{"formula": "CdP₄", "sg": "#14", "case": "temperature: 300", "xc": "r²SCAN+rVV10", "LTC in the direction of easiest heat flow at 300 K from the phonon Boltzmann equation at the r2SCAN level [W/m·K]": 1.53, "isotropic average of the lattice thermal conductivity tensor at 300 K without isotopic disorder (phonon Boltzmann equation, r2SCAN meta-GGA) [W/m·K]": 1.23, "four-phonon scattering fraction for heat-carrying modes at 300 K from the Boltzmann transport equation with r2SCAN [%]": 22, "phonon mean free path at 50% cumulative lattice thermal conductivity at 300 K (BTE, r2SCAN) [nm]": 3.2}
{"formula": "Na₃InO₂F₂", "sg": "#166", "case": "temperature: 300", "xc": "r2SCAN", "LTC in the direction of easiest heat flow at 300 K from the phonon Boltzmann equation at the r2SCAN level [W/m·K]": 10.91, "smallest principal value of the lattice thermal conductivity tensor at 300 K calculated with the r²SCAN functional [W/m·K]": 3.26, "ratio of the largest to the smallest principal lattice thermal conductivity at 300 K calculated with r2SCAN": 3.3, "isotropic average of the lattice thermal conductivity tensor at 300 K without isotopic disorder (phonon Boltzmann equation, r2SCAN meta-GGA) [W/m·K]": 8.36, "mean relative phonon linewidth at 300 K (BTE, r2SCAN) [%]": 2.3, "phonon mean free path at 50% cumulative lattice thermal conductivity at 300 K (BTE, r2SCAN) [nm]": 13.7}
{"formula": "hollandite TiO2", "sg": "I4/m", "case": "temperature: 300", "xc": "r2SCAN", "LTC in the direction of easiest heat flow at 300 K from the phonon Boltzmann equation at the r2SCAN level [W/m·K]": 8.80, "isotropic average of the lattice thermal conductivity tensor at 300 K without isotopic disorder (phonon Boltzmann equation, r2SCAN meta-GGA) [W/m·K]": 5.62, "four-phonon scattering fraction for heat-carrying modes at 300 K from the Boltzmann transport equation with r2SCAN [%]": 12, "phonon mean free path at 50% cumulative lattice thermal conductivity at 300 K (BTE, r2SCAN) [nm]": 33.7}
{"formula": "NaBi₂InO₆", "sg": "#4", "case": "temperature: 300", "xc": "r2SCAN", "LTC in the direction of easiest heat flow at 300 K from the phonon Boltzmann equation at the r2SCAN level [W/m·K]": 1.57, "isotropic average of the lattice thermal conductivity tensor at 300 K without isotopic disorder (phonon Boltzmann equation, r2SCAN meta-GGA) [W/m·K]": 1.44, "four-phonon scattering fraction for heat-carrying modes at 300 K from the Boltzmann transport equation with r2SCAN [%]": 20, "phonon mean free path at 50% cumulative lattice thermal conductivity at 300 K (BTE, r2SCAN) [nm]": 23.9}
{"formula": "ErRhO₃", "sg": "#62", "case": "temperature: 300", "xc": "r2SCAN", "LTC in the direction of easiest heat flow at 300 K from the phonon Boltzmann equation at the r2SCAN level [W/m·K]": 3.39, "isotropic average of the lattice thermal conductivity tensor at 300 K without isotopic disorder (phonon Boltzmann equation, r2SCAN meta-GGA) [W/m·K]": 3.11, "four-phonon scattering fraction for heat-carrying modes at 300 K from the Boltzmann transport equation with r2SCAN [%]": 28, "phonon mean free path at 50% cumulative lattice thermal conductivity at 300 K (BTE, r2SCAN) [nm]": 5.5}
{"formula": "YNb₃S₆", "sg": "#155", "case": "temperature: 300", "xc": "r2SCAN", "LTC in the direction of easiest heat flow at 300 K from the phonon Boltzmann equation at the r2SCAN level [W/m·K]": 15.23, "smallest principal value of the lattice thermal conductivity tensor at 300 K calculated with the r²SCAN functional [W/m·K]": 6.07, "ratio of the largest to the smallest principal lattice thermal conductivity at 300 K calculated with r2SCAN": 2.5, "isotropic average of the lattice thermal conductivity tensor at 300 K without isotopic disorder (phonon Boltzmann equation, r2SCAN meta-GGA) [W/m·K]": 12.27, "r2SCAN average phonon linewidth-to-frequency ratio at 300 K [%]": 0.4, "off-diagonal fraction κ_OD/κ_L at 300 K (BTE, r2SCAN) [%]": 1}
{"formula": "KNa₃S₄", "sg": "#164", "case": "temperature: 300", "xc": "r2SCAN", "LTC in the direction of easiest heat flow at 300 K from the phonon Boltzmann equation at the r2SCAN level [W/m·K]": 1.81, "lowest principal lattice thermal conductivity at 300 K from the phonon Boltzmann equation with r2SCAN force constants [W/m·K]": 1.11, "anisotropy factor κ_lat(max)/κ_lat(min) at T = 300 K from the BTE with the r2SCAN meta-GGA": 1.63, "isotropic average of the lattice thermal conductivity tensor at 300 K without isotopic disorder (phonon Boltzmann equation, r2SCAN meta-GGA) [W/m·K]": 1.58, "mean relative phonon linewidth at 300 K (BTE, r2SCAN) [%]": 5.4, "phonon mean free path at 50% cumulative lattice thermal conductivity at 300 K (BTE, r2SCAN) [nm]": 6.6}
{"formula": "antifluorite K₂O", "sg": "#225", "case": "temperature: 300", "xc": "r2SCAN", "LTC in the direction of easiest heat flow at 300 K from the phonon Boltzmann equation at the r2SCAN level [W/m·K]": 3.88, "isotropic average of the lattice thermal conductivity tensor at 300 K without isotopic disorder (phonon Boltzmann equation, r2SCAN meta-GGA) [W/m·K]": 3.90, "r2SCAN average phonon linewidth-to-frequency ratio at 300 K [%]": 7.4, "four-phonon scattering fraction for heat-carrying modes at 300 K from the Boltzmann transport equation with r2SCAN [%]": 15, "phonon mean free path at 50% cumulative lattice thermal conductivity at 300 K (BTE, r2SCAN) [nm]": 10.2}
{"formula": "CdAu₂O₄", "sg": "#88", "case": "temperature: 300", "xc": "r2SCAN", "LTC in the direction of easiest heat flow at 300 K from the phonon Boltzmann equation at the r2SCAN level [W/m·K]": 7.08, "lowest principal lattice thermal conductivity at 300 K from the phonon Boltzmann equation with r2SCAN force constants [W/m·K]": 6.79, "anisotropy factor κ_lat(max)/κ_lat(min) at T = 300 K from the BTE with the r2SCAN meta-GGA": 1.04, "isotropic average of the lattice thermal conductivity tensor at 300 K without isotopic disorder (phonon Boltzmann equation, r2SCAN meta-GGA) [W/m·K]": 7.03, "r2SCAN average phonon linewidth-to-frequency ratio at 300 K [%]": 1.2, "off-diagonal fraction κ_OD/κ_L at 300 K (BTE, r2SCAN) [%]": 3}
{"formula": "CuZn3RhO5", "sg": "P3m1", "case": "temperature: 300", "xc": "r2SCAN", "LTC in the direction of easiest heat flow at 300 K from the phonon Boltzmann equation at the r2SCAN level [W/m·K]": 31.28, "isotropic average of the lattice thermal conductivity tensor at 300 K without isotopic disorder (phonon Boltzmann equation, r2SCAN meta-GGA) [W/m·K]": 28.50, "four-phonon scattering fraction for heat-carrying modes at 300 K from the Boltzmann transport equation with r2SCAN [%]": 11, "phonon mean free path at 50% cumulative lattice thermal conductivity at 300 K (BTE, r2SCAN) [nm]": 63.1, "r2SCAN gain in phonon thermal conductivity at 300 K with all elements monoisotopic [%]": 8.4}
{"formula": "BaAl₂S₄", "sg": "#97", "case": "temperature: 300", "xc": "r2SCAN", "LTC in the direction of easiest heat flow at 300 K from the phonon Boltzmann equation at the r2SCAN level [W/m·K]": 9.67, "isotropic average of the lattice thermal conductivity tensor at 300 K without isotopic disorder (phonon Boltzmann equation, r2SCAN meta-GGA) [W/m·K]": 4.68, "four-phonon scattering fraction for heat-carrying modes at 300 K from the Boltzmann transport equation with r2SCAN [%]": 9, "phonon mean free path at 50% cumulative lattice thermal conductivity at 300 K (BTE, r2SCAN) [nm]": 13.0}
{"formula": "double perovskite NaBa₂IO₆", "case": "temperature: 300", "xc": "r2SCAN", "LTC in the direction of easiest heat flow at 300 K from the phonon Boltzmann equation at the r2SCAN level [W/m·K]": 4.04, "lowest principal lattice thermal conductivity at 300 K from the phonon Boltzmann equation with r2SCAN force constants [W/m·K]": 4.04, "anisotropy factor κ_lat(max)/κ_lat(min) at T = 300 K from the BTE with the r2SCAN meta-GGA": 1.00, "isotropic average of the lattice thermal conductivity tensor at 300 K without isotopic disorder (phonon Boltzmann equation, r2SCAN meta-GGA) [W/m·K]": 4.06, "mean relative phonon linewidth at 300 K (BTE, r2SCAN) [%]": 2.3, "off-diagonal fraction κ_OD/κ_L at 300 K (BTE, r2SCAN) [%]": 4}
{"formula": "LiReN₂", "sg": "#160", "case": "temperature: 300", "xc": "r2SCAN", "LTC in the direction of easiest heat flow at 300 K from the phonon Boltzmann equation at the r2SCAN level [W/m·K]": 85.68, "smallest principal value of the lattice thermal conductivity tensor at 300 K calculated with the r²SCAN functional [W/m·K]": 14.38, "ratio of the largest to the smallest principal lattice thermal conductivity at 300 K calculated with r2SCAN": 6.0, "isotropic average of the lattice thermal conductivity tensor at 300 K without isotopic disorder (phonon Boltzmann equation, r2SCAN meta-GGA) [W/m·K]": 63.70, "r2SCAN average phonon linewidth-to-frequency ratio at 300 K [%]": 1.1, "off-diagonal fraction κ_OD/κ_L at 300 K (BTE, r2SCAN) [%]": 0.0}
{"formula": "Sr₃OI₃Cl", "sg": "#2", "case": "temperature: 300", "xc": "r2SCAN", "LTC in the direction of easiest heat flow at 300 K from the phonon Boltzmann equation at the r2SCAN level [W/m·K]": 0.54, "isotropic average of the lattice thermal conductivity tensor at 300 K without isotopic disorder (phonon Boltzmann equation, r2SCAN meta-GGA) [W/m·K]": 0.40, "four-phonon scattering fraction for heat-carrying modes at 300 K from the Boltzmann transport equation with r2SCAN [%]": 15, "phonon mean free path at 50% cumulative lattice thermal conductivity at 300 K (BTE, r2SCAN) [nm]": 3.9}